DFT results

| crystal | space group | system | theory | δ_IS (Ru, rel. to Ru metal) [mm/s] | e²qQ for Ru [mm/s] | electric field gradient (EFG) V_zz at ruthenium nuclei [×10²¹ V/m²] | EFG asymmetry parameter η at the Ru site |
|---|---|---|---|---|---|---|---|
| FeRu2O6 | P4_2/mnm, tetragonal | 99Ru Mössbauer spectroscopy | DFT (r2SCAN) | -0.10 | 0.46 | 5.99 | 0.80 |
| YbMg2RuH8 | P-3m1 | 99Ru Mössbauer spectrum | DFT (r2SCAN) | -0.08 | 0.07 | 0.93 | 0.00 |
| La2NiRuO6 | R-3 | 99Ru Mössbauer spectrum | DFT (r2SCAN) | -0.25 | -1.34 | -17.4 | 0.01 |
| Y2RuIrZn | Imm2, orthorhombic | 99Ru Mössbauer spectroscopy | DFT (r2SCAN) | 0.04 | -0.76 | -9.80 | 0.32 |